Calculated properties

At the PET-OMAD-S (machine-learned potential) level, a substitutional Na impurity at the Pb site (next to 6 Te) in triclinic Pb7S2Te5 [P-1, #2] (substitution level 1/14) shows a substitution energy of -0.69 eV. According to r2SCAN, a substitutional P impurity at the S site (site 1 of 7) in monoclinic Zn6Mg2S7Se [Pm, #6] (substitution level 1/14) has a substitution energy of 2.68 eV. According to HSE06, a substitutional Au impurity at the Mg site in cubic magnesium peroxide (substitution level 1/16) (remark: doubtful: it includes the strain energy of another functional's geometry) has a substitution energy of 8.21 eV. At the PBEsol level, a substitutional Si impurity at the Ga site (5-fold site) in orthorhombic Al4Ga3MgSr2 [C222, #21] (substitution level 1/9) shows a substitution energy of 0.29 eV. According to rev-vdW-DF2, Ag substituting for Ir in LaIrNi2 [R3m] (1 in 8) (remark: doubtful: it includes the strain energy of another functional's geometry) has a substitution energy of 0.87 eV. At the PBEsol level, a substitutional F impurity at the C site (6-fold site) in rhombohedral aluminum carbide (substitution level 1/21) shows a substitution energy of -1.13 eV. According to HSE06, a substitutional Cu impurity at the Sn site in tetragonal tin monoselenide [I4/m, #87] (substitution level 1/12) (remark: doubtful: it includes the strain energy of another functional's geometry) has a substitution energy of 1.10 eV. At the r2SCAN+SOC level, a substitutional Ga impurity at the As site in luzonite (Cu3AsS4) (substitution level 1/5) (remark: doubtful: it includes the strain energy of another functional's geometry) shows a substitution energy of -1.92 eV. At the PBEsol level, a substitutional S impurity at the C site in GaV2C MAX phase (substitution level 1/8) shows a substitution energy of 1.26 eV. According to PBEsol, Ti substituting for Zr in Zr4NbC4 [I4/m] (1 in 16) has a substitution energy of 0.28 eV. At the r2SCAN+D4 level, In substituting for Hg in HgSe [P42/mnm] (1 in 16) (remark: doubtful) shows a substitution energy of -0.53 eV. According to rVV10, a substitutional Ni impurity at the As site in trigonal BaSbAs [P3m1, #156] (substitution level 1/9) (remark: doubtful: it includes the strain energy of another functional's geometry) has a substitution energy of 0.43 eV. According to r2SCAN+D3(BJ)-ATM, a substitutional Nb impurity at the W site (site 2 of 2) in monoclinic MoTiW2Se8 [Cm, #8] (substitution level 1/4) (remark: doubtful: it includes the strain energy of another functional's geometry) has a substitution energy of -1.04 eV. At the HSE06 level, a substitutional Zr impurity at the Ru site in L12 Ru3Nb [Pm-3m, #221] (substitution level 1/24) (remark: doubtful: it includes the strain energy of another functional's geometry) shows a substitution energy of 0.03 eV. At the PET-OMat-S (machine-learned potential) level, a substitutional Sb impurity at the S site in cubic Cd3BeS4 [P-43m, #215] (substitution level 1/16) shows a substitution energy of 2.67 eV. According to r2SCAN+SOC, Lu substituting for Y in Mg3Y2Cu [R-3m] (1 in 8) has a substitution energy of 0.13 eV.